Calculated properties

[HSE06] Mo8 Ta3 W1 in P1, #1, neutral missing tantalum atom (v_Ta) (site 1 of 3), 24-atom cell: electronic density of states near the Fermi level (within about 0.4 eV) = 0.516 states/eV per atom
[TASK] K2 O6 Sn1 Ti1 in P4mm, #99, zirconium substituting for titanium (Zr_Ti), 1 in 4: electronic density of states near the Fermi level (within about 0.4 eV) = 0.507 states/eV per atom, spin polarization near E_F = -82.99 %, total spin moment m_s of the cell = 8 μB, largest on-site spin moment = 0.556 μB
[AM05] C3 Ga1 Ti4 in P6_3/mmc, #194: electronic density of states near the Fermi level (within about 0.4 eV) = 0.265 states/eV per atom
[r2SCAN] Ba1 Ge1 Rh1 Sr1 in R3m, #160, hafnium substituting for strontium (Hf_Sr), 1 in 7: electronic density of states near the Fermi level (within about 0.4 eV) = 0.851 states/eV per atom
[r2SCAN+SOC] WRh3 in P63/mmc, In substituting for Rh, 1 in 18 (remark: doubtful: the average over energy may be far from the value at the Fermi level itself, and can even change the other way): electronic density of states near the Fermi level (within about 0.4 eV) = 0.678 states/eV per atom
[PBEsol] Cu1 Ge2 In1 O6 in R3, #146, aluminum substituting for germanium (Al_Ge) (site 1 of 2), 1 in 8: electronic density of states near the Fermi level (within about 0.4 eV) = 0.659 states/eV per atom
[r2SCAN+rVV10] Ag3 Al1 Ca2 Sn4 in P-4m2, #115, neutral missing calcium atom (v_Ca), 30-atom cell: electronic density of states near the Fermi level (within about 0.4 eV) = 0.264 states/eV per atom
[BEEF-vdW] Cu4 Sn1 Zn8 in C2/m, #12: electronic density of states near the Fermi level (within about 0.4 eV) = 0.294 states/eV per atom